Q: What does r2SCAN give for cubic ordered PbZr0.5Hf0.5O3 in No. 225?
A: The energy of formation is -2.8 eV per atom.

Task: estimate the Stillinger-Weber (force field) result for orthorhombic CdHgZnSe3 in No. 44.
Answer: volume 26 Å³ per atom

Task: estimate the PBE result for a 2D form of VSnS4 (+2% in-plane uniaxial strain perpendicular to the shortest lattice vector, other dimensions fixed).
Answer: work function 6.0 eV

Task: estimate the r2SCAN+D3(BJ) result for a sheet of WSeTe (-2% biaxial strain in its plane) (remark: without LO-TO splitting).
Answer: top optical phonon 289 cm⁻¹

Task: estimate the PBE result for Ce2Cl3Br3 in Pm (-3.6% uniaxial strain along [010], other dimensions held).
Answer: net moment 0.2 μB per atom

Q: What does PBEsol give for trigonal ordered YIn0.5Ga0.5O3 in No. 164 (remark: doubtful)?
A: The mean electronic relative permittivity is 5.020 and the long-wavelength refractive index (mean over directions) is 2.240.

Q: What does WC give for rhombohedral ordered LiCa2Hg0.5Cd0.5 in No. 166?
A: The density of states within about 0.2 eV of the Fermi level is 0.945 states/eV per atom.

Q: What does HSE06 give for hexagonal Fe3TlTe3 in No. 176 (-1% [0001] uniaxial strain)?
A: The largest spin moment on one atom is 2.769 μB.

Q: What does Stillinger-Weber (force field) give for CdZn2Se3 in P3m1?
A: The volume is 24 Å³ per atom.

Q: What does PET-OMat-S (machine-learned potential) give for ZrNbTi2O8 in C222?
A: The lowest optical phonon at the zone centre (negative if imaginary) is 92.27 cm⁻¹.

Q: What does LDA (VWN) give for trigonal ordered TiSeS0.5Te0.5 in No. 156?
A: The density of states at the Fermi level is 0.557 states/eV per atom.

Task: estimate the PET-OMAD-S (machine-learned potential) result for trigonal Ca2NH in No. 164 (under +1.5% shear between [11-20] and [1-100]).
Answer: energy relative to the unstrained cell 0.437 meV/atom and shear stress 0.623 GPa